Simulation summary

TlCa2LuO5 (Cmc21) by DFT-r2SCAN -> net magnetic moment μ 0.00 μB per atom
CsMnCu3As2 (No. 62) by r2SCAN+rVV10 -> mean atomic volume 19.8 Å^3/atom
Na2CoO3 (No. 8) by DFT-r2SCAN -> mean atomic volume 10.0 Å^3/atom
high-temperature clinopyroxene LiCrSi2O6 by DFT-PBE -> calculated smallest valence-to-conduction band separation at the same k-point 2.16 eV
Hf5B2O13 (No. 5) by DFT-PBE -> E_form -3.10 eV atom⁻¹
Lu2HgF8 (C2/m) by DFT-PBEsol -> mean atomic volume 12.3 Å^3/atom
(NH4)2CoCl6 (No. 87) by r2SCAN+rVV10 -> net magnetic moment μ 0.00 μB per atom
Ca2MoCl6 (No. 51) by r2SCAN+U+rVV10 -> density 2.79 g/cm3
ZrTi4CoSb2 (No. 140) by DFT-r2SCAN -> mean atomic volume 18.2 Å^3/atom
ZrMo2Ni2B4 (No. 71) by DFT-r2SCAN -> net magnetic moment μ 0.00 μB per atom
ZnAlPSe (No. 55) by DD-RSH-CAM with spin-orbit coupling -> calculated DD-RSH-CAM minimum direct gap minus fundamental gap 0.03 eV
ZrPdCuIn (No. 216) by DFT-r2SCAN -> B_0 141 GPa
Al2TiO5 (Amm2) by r2SCAN+rVV10 -> calculated E_gap 3.71 eV
CuFeO(AsO4) (No. 15) by a study of an altermagnet's splitting in HSE06 (with r2SCAN's k-mesh correction) (remark: from a coarse k-mesh) -> mean AM spin splitting at the HSE06 level 0.084 eV
KSiB3 (R-3m) by DFT-HSE06 -> calculated E_gap 3.21 eV
K2FeVS4 (No. 93) by DFT-HSE06 -> maximum local magnetic moment 3.47 Bohr magnetons, μ_0M_s 0.00 T, energy by which FM order is favored over the best competing order -2 meV per magnetic atom